Computed values

Calculations on NbTaK$_{2}$O$_{6}$ (R3m) (at a pressure of 6 GPa) with DFT (PBEsol) (remark: doubtful) yield a m$_{h}$* (harmonic average over directions) of 1.419 m0. With DFT (PBEsol), we obtain for TiHfPb$_{2}$O$_{6}$ (R3m) a m$_{h}$* (harmonic average over directions) of 0.611 m0 and a total energy with respect to the Pmm2 structure of -0.04 meV/atom. Calculations on Ba2ZrSnO6 (Fm-3m) (-0.75% uniaxial strain along [111]) with RPBE (remark: doubtful) yield a m$_{h}$* (harmonic average over directions) of 1.194 m0. Calculations on ZnBeS$_{2}$ (R3m) with PBE+U yield a m$_{h}$* (harmonic average over directions) of 0.481 m0. With DFT (PBE), we obtain for Sn$_{2}$PbCaO$_{6}$ (P4/mmm) (remark: doubtful) a m$_{h}$* (harmonic average over directions) of 1.237 m0. Calculations on baddeleyite (zirconium(IV) oxide) (+2.25% equibiaxial strain in (001), other strain components zero) with AM05 (remark: doubtful) yield a m$_{h}$* (harmonic average over directions) of 2.507 m0. With r2SCAN meta-GGA, we obtain for SiGeO$_{4}$ (P2$_{1}$/c) a m$_{h}$* (harmonic average over directions) of 1.282 m0. Calculations on cubic caesium silver bismuth bromide ([111] axis strained uniaxially by -0.75%) with GLLB-SC yield a m$_{h}$* (harmonic average over directions) of 0.397 m0.